Calculated properties

[r2SCAN meta-GGA] oxygen vacancy with an added chlorine atom near the interface of monoclinic HfO2(001) deposited on amorphous SiO2, 0.2 Å into the monoclinic HfO2 from interface 1 (remark: one site in one model; shallow levels aren't counted; the defect moves or rebonds away from this site; includes a wider rearrangement of the stack; its depth differs with its charge): stable charge with the Fermi level at the VBM of monoclinic HfO2 = 1 e, stable charge with the Fermi level at the CBM of monoclinic HfO2 = -1 e